Computed values

## amorphous In-Ga-Zn oxide (In:Ga:Zn = 5:1:6), Zn atom (neighbours O at 1.92, 2.00, 2.08 and 2.20 Å; H at 1.87 Å; nearest metal Zn at 2.60 Å; 1.87 Å from the defect) at an O vacancy holding one H (charge 0; as H on metal; the missing O was bonded to 2 In and 2 Zn; nearest metals Zn at 1.9 Å, Zn at 2.1 Å, In at 2.1 Å, In at 2.3 Å and In at 3.7 Å)
HSE06 on r²SCAN geometries results
remark: a learned potential made the glass; this form is never the stable one in HSE06
net s spin on the atom (in its PAW sphere): 0.005 electrons
net p spin on the atom (in its PAW sphere): 0.010 electrons
net d spin on the atom (in its PAW sphere): 0.016 electrons

## a-InGaZnO₄ (cooling rate 3 K/ps), Zn atom (neighbours O at 1.97, 2.01, 2.05 and 2.06 Å; nearest metal Zn at 2.79 Å; 4.61 Å from the defect) at an O vacancy (charge +1; the missing O was bonded to 1 Ga and 3 Zn; nearest metals Ga at 1.9 Å, Zn at 2.1 Å, Zn at 2.8 Å, Zn at 3.1 Å and Ga at 3.3 Å)
HSE06 on r²SCAN geometries results
remark: a learned potential made the glass; it may ionize in a larger cell; this form is never the stable one in HSE06
net s spin on the atom (in its PAW sphere): 0.003 electrons
net p spin on the atom (in its PAW sphere): 0.002 electrons
net d spin on the atom (in its PAW sphere): 0.001 electrons

## amorphous In-Ga-Zn oxide (In:Ga:Zn = 3:1:2), O atom (neighbours Ga at 1.86 Å (which has 4 O), Zn at 2.06 Å (4 O), In at 2.12 Å (3 O), In at 2.38 Å (6 O); 4.01 Å from the defect) at an O vacancy holding one H (charge 0; as H on metal; the missing O was bonded to 3 In; nearest metals In at 2.0 Å, In at 2.2 Å, In at 2.4 Å, Zn at 3.4 Å and Zn at 3.5 Å)
r²SCAN results
remark: a learned potential made the glass; it may ionize in a larger cell; this form is never the stable one in HSE06
net s spin on the atom (in its PAW sphere): 0.012 electrons
net p spin on the atom (in its PAW sphere): 0.051 electrons

## amorphous In-Zn oxide (In:Zn = 1:5), Zn atom (neighbours O at 1.97, 1.98 and 1.98 Å; nearest metal Zn at 2.79 Å; 1.88 Å from the defect) at an O vacancy (charge +1; the missing O was bonded to 4 Zn; nearest metals Zn at 1.9 Å, Zn at 1.9 Å, Zn at 2.0 Å, Zn at 2.1 Å and Zn at 3.5 Å)
r²SCAN results
remark: a learned potential made the glass; it may ionize in a larger cell; this form is never the stable one in HSE06
net s spin on the atom (in its PAW sphere): 0.038 electrons
net p spin on the atom (in its PAW sphere): 0.033 electrons
net d spin on the atom (in its PAW sphere): 0.005 electrons

## amorphous In-Ga-Zn oxide (In:Ga:Zn = 1:1:2), Zn atom (neighbours O at 1.93, 1.94, 1.97 and 2.33 Å; nearest metal Zn at 2.59 Å; 2.06 Å from the defect) at an O vacancy (charge +1; the missing O was bonded to 1 Ga and 3 Zn; nearest metals Ga at 1.8 Å, Zn at 2.1 Å, Zn at 2.2 Å, Zn at 2.2 Å and In at 2.9 Å)
LAK on r²SCAN geometries results
remark: a learned potential made the glass; it may ionize in a larger cell; this form is never the stable one in HSE06
net s spin on the atom (in its PAW sphere): 0.009 electrons
net p spin on the atom (in its PAW sphere): 0.010 electrons
net d spin on the atom (in its PAW sphere): 0.008 electrons

## gallium zinc oxide (amorphous, 5 Ga per 1 Zn), O atom (neighbours Ga at 1.89 Å (which has 3 O), Ga at 1.96 Å (4 O), Ga at 2.06 Å (4 O), Zn at 2.19 Å (5 O); 5.29 Å from the defect) at an O vacancy holding one H (charge 0; as H on metal; the missing O was bonded to 2 Ga and 2 Zn; nearest metals Zn at 1.8 Å, Ga at 1.9 Å, Zn at 2.2 Å, Ga at 2.3 Å and Ga at 3.2 Å)
r²SCAN results
remark: a learned potential made the glass; this form is never the stable one in HSE06
net s spin on the atom (in its PAW sphere): 0.006 electrons
net p spin on the atom (in its PAW sphere): 0.066 electrons

## amorphous Ga-Zn oxide (Ga:Zn = 1:1), O atom (neighbours Ga at 1.90 Å (which has 3 O), Zn at 1.96 Å (4 O), Zn at 1.97 Å (4 O), Zn at 2.13 Å (3 O); 2.84 Å from the defect) at an O vacancy holding one H (charge 0; as H on metal; the missing O was bonded to 2 Ga and 2 Zn; nearest metals Ga at 1.6 Å, Ga at 1.7 Å, Zn at 2.1 Å, Zn at 2.4 Å and Zn at 2.9 Å)
r²SCAN results
remark: a learned potential made the glass; this form is never the stable one in HSE06
net s spin on the atom (in its PAW sphere): 0.012 electrons
net p spin on the atom (in its PAW sphere): 0.070 electrons

## indium gallium oxide (amorphous, 1 In per 1 Ga), In atom (neighbours O at 2.10, 2.12, 2.23, 2.23, 2.24, 2.40 and 2.60 Å; nearest metal Ga at 3.00 Å; 4.77 Å from the defect) at an O vacancy (charge +1; the missing O was bonded to 3 In and 1 Ga; nearest metals Ga at 2.1 Å, In at 2.1 Å, In at 2.3 Å, In at 2.5 Å and Ga at 3.3 Å)
HSE06 on r²SCAN geometries results
remark: a learned potential made the glass; this form is never the stable one in HSE06
net s spin on the atom (in its PAW sphere): 0.004 electrons
net p spin on the atom (in its PAW sphere): 0.002 electrons
net d spin on the atom (in its PAW sphere): 0.000 electrons